Compound; Space group; System; Theory; Result
Pb3Hg2Se2Te3; No. 160; -; GGA-PBEsol; D(E) averaged from about 0.2 eV below to about 0.2 eV above EF 0.253 states/eV per atom
scandium palladium oxide Sc3PdO; No. 140; -; r²SCAN; D(E) averaged from about 0.2 eV below to about 0.2 eV above EF 0.828 states/eV per atom
Ta-Zn-Al compound TaZnAl; No. 129; on the lattice of TaAuAl; rMS-RPBEl; D(E) averaged from about 0.2 eV below to about 0.2 eV above EF 0.490 states/eV per atom
Ir-Pt compound IrPt2; No. 164; -; r²SCAN; "D(E) averaged from about 0.2 eV below to about 0.2 eV above EF 1.449 states/eV per atom; mean magnitude of the group velocity on the Fermi surface 4.058 10⁵ m/s; Hill-averaged shear modulus GH 106.3 GPa; VRH Young's modulus 285.7 GPa; C11 436.3 GPa; C12 251.5 GPa"
BaPdZn2; R-3m; -; DFT-LDA; "D(E) averaged from about 0.2 eV below to about 0.2 eV above EF 0.601 states/eV per atom; mean magnitude of the group velocity on the Fermi surface 4.960 10⁵ m/s"
hafnium palladium silicide HfPd2Si2; No. 139; -; DFT-LDA; D(E) averaged from about 0.2 eV below to about 0.2 eV above EF 0.491 states/eV per atom
ThCr2Si2-type LaNi2As2; -; +1.5% biaxial strain in the (001) plane, other dimensions held; WC; D(E) averaged from about 0.2 eV below to about 0.2 eV above EF 0.541 states/eV per atom
PtPdTe3S; No. 156; -; DFT-LDA; D(E) averaged from about 0.2 eV below to about 0.2 eV above EF 0.516 states/eV per atom